[HSE06 (relaxed in HSE06)] F on O's site in amorphous In-Ga-Zn oxide (In:Ga:Zn = 2:3:1), at an O site originally bonded to In at 2.05 Å, In at 2.08 Å, In at 2.11 Å (remark: a learned potential made the glass; not checked against measurements; one site in one model; the glass itself moved as HSE06 relaxed it): Fermi level, counted upwards from the conduction band minimum, at which the ion takes two electrons and parts into a neutral O vacancy and a distant ion (charge +1) = 0.41 eV
[DFT-HSE06] monoclinic zirconium oxide, (Si_Zr + Si_Zr) complex, charge -1, spin 1/2, about C1 symmetry, nucleus: Zr with 7 O at 2.02 to 2.29 Å, 3.26 Å from the atom with the most spin (remark: this charge is never the stable one): Voronoi spin population of the atom = 0.113 electrons, atomic s spin population ρs (PAW sphere) = 0.007 electrons, d-orbital spin population in the atom's PAW sphere = 0.079 electrons
[rev-vdW-DF2] Al(C2H5)3I(ads) → Al(C2H5)3(ads) + I(ads) on Al-terminated D023-ZrAl3(110) (remark: this method missed its lab check; only an estimate, as no saddle converged): Ea from the adsorbed reactant = 0.69 eV
[rev-vdW-DF2] a bilayer of ZrSSe (S-Zr-Se from the bottom) on HfSe2 midway between AbC AbC and AbC BcA stacking, sites lettered from the bottom, anions in capitals, strained to a common lattice (remark: not checked against measurements; sensitive to the choice of valence shells): ΔE relative to AbC AbC stacking = 29.27 meV per unit cell, vdW gap d_vdW (atomic plane to atomic plane) = 3.130 Å
[DFT-r2SCAN] B diffusion along the coincidence interface of Rh(111) with TiN(001), matched at 16:11 surface cells, rotated by 4.3°, TiN strained by 2.4% and -0.8% (remark: this method missed its lab check; an idealized interface): B interstitial migration barrier along [-101] = 2.01 eV, B interstitial migration barrier along [1-21] = 2.01 eV
[DFT-r2SCAN] rhenium (No. 194), free-standing (10-11) nanofilm (thickness 0.63 nm), 6 atomic layers, both faces Re-terminated and cut 0.35 Å above the next layer: geometry-optimised interlayer separation (layers 1 and 2 from the top) = 0.229 Å, geometry-optimised interlayer separation (layers 2 and 3 from the top) = 1.864 Å, geometry-optimised interlayer separation (layers 3 and 4 from the top) = 0.158 Å
[HSE06 (partly with r²SCAN force constants) + T-matrix and Boltzmann transport] zinc-blende Ge0.5Si0.5 (No. 216), Au_Ge, ordered model, charge +1, no free-carrier scattering, 1e20 defects/cm³ (remark: the same calculation in r2SCAN missed its lab check on dopants that give free carriers; rough, as its electronic state depends on the k-points; the real, disordered material conducts heat much less well; rough, as an atom is too loosely held to be harmonic; the force constants are rough): mean phonon-defect scattering rate at 0.5 THz (mass perturbation only) = 0.029 ns⁻¹, mean phonon-defect scattering rate at 1 THz (mass perturbation only) = 0.63 ns⁻¹, mean phonon-defect scattering rate at 1.5 THz (mass perturbation only) = 6.0 ns⁻¹, mean phonon-defect scattering rate at 2 THz (mass perturbation only) = 79 ns⁻¹, mean phonon-defect scattering rate at 3 THz (mass perturbation only) = 56 ns⁻¹, mean phonon-defect scattering rate at 4 THz (mass perturbation only) = 38 ns⁻¹
[DFT-HSE06] ferroelectric LiNbO3 (R3c), Re on Nb's site: emission bandwidth at 300 K for hole capture by a center of charge +1 = 0.75 eV
[optB88-vdW//rev-vdW-DF2] dissociation of Al(acac)* into Al* and acac* on Rh(100), acac: acetylacetonate (remark: the same calculation in rev-vdW-DF2 missed its lab check; DFT didn't follow the whole path): Ea from the adsorbed reactant = 0.99 eV
[r²SCAN molecular dynamics] p(2×2)-reconstructed Si(100) slab (initially adsorbate-free, tilted dimers) with Br added at a surface density of 13.5 nm⁻², recoil ejection of SiBr3 from the surface, kick along the outward normal to the group SiBr3 as a whole, which has 1 Si-Si bond to the surface and whose Si lies 2.04 Å below the highest atom, 1.18 nm² cell at 0 K, one trajectory after a recoil of 2.562 eV, the departing fragment being the kicked atoms with any ligands that hung on them, less any that have broken away: force pulling the departing fragment back at t = 739.12 fs = 0.65 eV/Å
[LAK on r²SCAN geometries] amorphous In-Ga-Zn oxide (In:Ga:Zn = 1:1:2), O atom (bonded to 2 In and 1 Ga at 1.84 to 2.15 Å), defect-free, quenched sample 8 (remark: such values missed their lab check; a learned potential made the glass): oxygen-17 quadrupolar coupling C_Q = 4.10 MHz
[HSE06+rVV10 on r²SCAN+rVV10 geometries] Nb adatom on free-standing 1L 1H-WSe2 with a WSe6 nanopore (one W and all six Se bonded to it absent) (remark: not checked against measurements; the top is a crossing of two electronic states; the empty opening is metastable; leaving the opening costs more): penetration barrier through the sheet from the landing site = 0.28 eV
[r²SCAN ΔSCF on r²SCAN+rVV10 geometries] hydroxylated monoclinic HfO2(-111) surface (2.3 terminal OH/nm², 2.3 bridging OH/nm²), C atom (in C2H7N, which has no bond to the surface; bonded to 3 H and N; one of 2 alike) of reacted Hf(NMe2)4 (split into C6H18HfN3 (on Hf and O) and C2H7N (with H from the slab, with no bond to the surface)), coverage 0.76 per nm² (remark: not checked against measurements; other products may be lower): C 1s core-level shift (CLS) vs. C bonded to 3 H and N in gas-phase TDMAH, averaged over 8 such atoms = -0.14 eV, initial-state effect on the C 1s CLBE shift, referenced to C bonded to 3 H and N in Hf(NMe2)4 vapor, mean over 8 such atoms = 0.59 eV, relaxation part of the C 1s core-level binding-energy shift relative to C with 3 H and N neighbors in isolated gas-phase tetrakis(dimethylamino)hafnium, averaged over 8 such atoms = -0.73 eV
[harmonic transition-state theory on optB88-vdW//rev-vdW-DF2] H loss from SiH2I2* to give SiHI2* and H* on the Si-terminated (110) facet of Mo3Si already carrying 8.9 Cl adatoms per nm², 1.35 nm² cell (remark: the same calculation in rev-vdW-DF2 missed its lab check on clean surfaces' barriers; it may split as it lands; the barrier may be too high, as the path starts above the reactants' lowest state; the surface itself rearranges; the layer rearranges into a higher form than its reference, and a lower one may exist): lg(k_fwd/s⁻¹) at 200 °C = -16.7, lg(k_fwd/s⁻¹) at 300 °C = -11.7, lg(k_fwd/s⁻¹) at 400 °C = -8.2
[r²SCAN ΔSCF on r²SCAN+rVV10 geometries] bare NiSi(010), in the setting Pnma, whose b is the shortest axis, N atom (bonded to 2 C and Ta, and to Ni of the surface) of intact adsorbed Ta(NtBu)(NEt2)3, coverage 0.44 per nm² (remark: its lab check passed, but had no case like this; the thin slab distorts; the surface is metastable, as it has a lower form): N 1s core-level binding energy relative to EF (calibrated against one experimental peak) = 398.48 eV
[DFT-r2SCAN] gallium(III) phosphide (No. 216), in shear on (111) along [11-2], other stresses relaxed (remark: not checked against measurements; another distortion may set in much earlier): engineering shear strain at peak shear stress = 42 %
[DFT-HSE06] quartz (silicon dioxide) (No. 154), (S_O + Zr_Si) complex, net spin 1 μB at charge -1 and 0 μB at charge -2 (remark: it has rearranged away from the named sites; a lower electronic state was found; one vibration describes it poorly; such values missed their lab check): mean number of phonons emitted (Huang–Rhys factor) on relaxing in charge state -1 from the charge -2 geometry = 110, effective phonon energy at charge -1, -1/-2 configuration coordinate = 18 meV, mean number of phonons emitted (Huang–Rhys factor) on relaxing in charge state -2 from the charge -1 geometry = 76, effective phonon energy at charge -2, -1/-2 configuration coordinate = 27 meV, emission bandwidth at 0 K for hole capture by a center of charge -2 = 0.60 eV
[DFT-HSE06] trivalent Ge center back-bonded to two Ge atoms and one O atom near the Ge(001)/Al2O3 interface, 0.3 Å into the Ge from interface 2, the lower (001) face of Ge against Al2O3, total charge 0, reaction: Ge-H + H2O → Ge-OH + H2 (remark: one path at one site in one model; not checked against measurements): IS energy vs. isolated neutral passivated site + H2O(g) = 0.48 eV, saddle-point energy measured from the neutral passivated site and a gas-phase H2O molecule at infinite separation = 2.24 eV, product-state energy referenced to the isolated neutral passivated defect and gaseous H2O = 1.43 eV
[DD-r²SCAN] cubic zinc(II) selenide, N_Se, in its lowest form at each charge (remark: not checked against measurements): elastic dipole P at charge -1, Fermi level at the valence band maximum, with Pij = P δij (positive for expansion of the host) = -12.2 eV
[r²SCAN ΔSCF] amorphous In-Ga-Zn-O (In:Ga:Zn = 3:2:1), nearest metal to an H on metal at an O vacancy holding one H (charge -1; with two electrons trapped on metals) (remark: not checked against measurements; a learned potential made the glass; without the cell's charged background, about 0.2 eV higher per unit of positive charge; most sites may ionize in a larger cell; some sites include a lasting rearrangement of the glass; most sites are probably less stable than at charge +1): Ga 2p XPS binding-energy shift from the element's average in the defect-free film (mean over 15 Ga-occupied sites) = -0.06 eV, lowest shift in Ga 2p core-electron binding energy (ΔCEBE) among 15 gallium sites, measured from the gallium mean in the defect-free film = -0.46 eV, Ga 2p chemical shift with respect to the average Ga 2p binding energy in the defect-free film, highest of 15 sites where that atom is gallium = 0.61 eV, chemical shift of the Ga 2p binding energy with respect to its average in the defect-free film, averaged over the 7 Ga atoms bound to 3 O and 1 H = 0.04 eV, chemical shift of the Ga 2p binding energy with respect to its average in the defect-free film, averaged over the 8 Ga atoms bound to 4 O and 1 H = -0.14 eV, In 3d XPS binding-energy shift from the element's average in the defect-free film (mean over 12 In-occupied sites) = -0.12 eV
[DD-r²SCAN] InGaZnO4 (P2/m), Ga on Zn's site next to a vacancy of In, with its cations ordered, on the In site with 6 O neighbours at a mean 2.19 Å, net spin 1 μB at charge +1 and 2 μB at charge 0, in a metastable form at charge +1 (remark: may be a broken-symmetry spin state; one charge is never the lowest (negative U); the same atoms are lower as another defect; the carrier's state changes on the way, so the curve is extrapolated; such barriers missed their lab check, and real ones can be far lower): Marcus barrier height for electron trapping at the defect with charge +1 = 0.40 eV
[B3LYP-D4/C-PCM] third transition state in the aqueous cleavage of the Ge-N bond of GeF3-NH2 (a cluster model of the oxidised surface of a nitride of Ge) by HF, 3 further explicit waters, etchant at 1 mol/L, associative path; at this point: Ge-O forms: Ge–N distance to the leaving group = 1.939 Å, unsigned wavenumber of the imaginary mode = 79 cm^-1, r(Ge–O, forming) = 3.233 Å, angle between the forming bond and the leaving-group bond = 69 degrees
[RPBE on r²SCAN geometries] NbAl3 (I4/mmm), Rh migration by the vacancy mechanism, on Al's site, paired with a vacancy of Al (remark: the same calculation in r2SCAN missed its lab check): Q at fixed vacancy concentration = 1.89 eV
[HISS] O vacancy whose neighbors include 2 N in place of 2 O, near the interface of a-Al2O3 on a-InGaZnO4, 6.4 Å into the amorphous InGaZnO4 from interface 1 (remark: one site in one model; shallow levels aren't counted; a nearby site is lower; a lower state of another sort isn't counted; includes a wider rearrangement of the stack; a more oxidized form may be more stable): equilibrium trap charge state with EF at Ev of a-InGaZnO4 = 6 e